crystal & symmetry & method & bulk modulus B_0 [GPa] \\
\hline
hexagonal Cu₂K₂SeS & P6̄m2 & r2SCAN+rVV10 & 46 \\
tetragonal Au₄W₂Ta₃Mg₃ & P4/mmm & r2SCAN & 138 \\
Li2CuSi2 & I41/amd & PBEsol & 78 \\
tetragonal Be₂Pt₂K & I4/mmm & r2SCAN & 45 \\